Calculated properties

Compound & System & Functional & Remark & Result \\
\hline
gaseous IrMeF⁻ & singlet, rearranged, anion of: fluoro(methyl)iridium & ωB97X-D3(BJ) & a ground state's spin is unsure & zero-point energy 0.881 eV; lowest harmonic wavenumber 74 cm-1; highest harmonic wavenumber 2976 cm-1 \\
gaseous SnMe3(vinyl) & name: trimethyl(vinyl)tin & ωB97X-D3(BJ) & - & zero-point energy 4.099 eV \\
gaseous YMe3 & name: trimethylyttrium & ωB97X-D3(BJ) & - & zero-point energy 2.702 eV \\
gaseous SiH3SiH & name: silylsilylene & ωB97X-D3(BJ) & - & zero-point energy 0.842 eV; lowest harmonic wavenumber 101 cm-1; highest harmonic wavenumber 2235 cm-1 \\
gaseous C2F6⁺ & doublet, cation of: hexafluoroethane & ωB97X-D3(BJ) & - & zero-point energy 0.783 eV; lowest harmonic wavenumber 19 cm-1; highest harmonic wavenumber 1506 cm-1 \\
gaseous Mg(OH)(OtBu) & name: (tert-butoxo)(hydroxo)magnesium & ωB97X-D3(BJ) & - & zero-point energy 3.763 eV \\
gaseous MoCp2 & name: bis(cyclopentadienyl)molybdenum & ωB97X-D3(BJ) & - & zero-point energy 4.585 eV \\
gaseous TaI4 & name: tantalum tetraiodide & ωB97X-D3(BJ) & - & zero-point energy 0.069 eV; highest harmonic wavenumber 250 cm-1 \\
gaseous ZnCpCl⁺ & doublet, rearranged, cation of: chloro(cyclopentadienyl)zinc & ωB97X-D3(BJ) & - & zero-point energy 2.287 eV \\
gaseous IrMe(CO)4 & name: tetracarbonyl(methyl)iridium & ωB97X-D3(BJ) & - & zero-point energy 1.913 eV \\
gaseous NiCl2 & name: nickel dichloride & ωB97X-D3(BJ) & - & zero-point energy 0.064 eV \\
gaseous IrH2 & name: iridium dihydride & ωB97X-D3(BJ) & - & zero-point energy 0.340 eV \\
gaseous ZrCl4(SMe2)⁻ & doublet, anion of: tetrachloro(dimethyl sulfide)zirconium & ωB97X-D3(BJ) & - & zero-point energy 2.245 eV \\
gaseous NbO(OH)2⁻ & singlet, anion of: dihydroxooxoniobium & ωB97X-D3(BJ) & - & zero-point energy 0.752 eV; lowest harmonic wavenumber 102 cm-1; highest harmonic wavenumber 3931 cm-1 \\
gaseous CoI3⁻ & quartet, anion of: cobalt triiodide & ωB97X-D3(BJ) & - & zero-point energy 0.051 eV \\
gaseous GeCl2(OMe2)⁺ & doublet, cation of: dichloro(dimethyl ether)germanium & ωB97X-D3(BJ) & - & zero-point energy 2.330 eV \\